Computed values

vdW-DF2 gives Rb2Na2Mg3ZnAs4 in Fmm2 a ΔH_mix relative to RbNaMg2As2 (P4mm) and RbNaZn2As2 (P4mm) of -6.426 meV atom⁻¹. rev-vdW-DF2 gives Rb2Na2MgZn3As4 in Fmm2 (remark: doubtful: it includes the strain energy of another functional's geometry) a ΔH_mix relative to RbNaMg2As2 (P4mm) and RbNaZn2As2 (P4mm) of -0.519 meV atom⁻¹.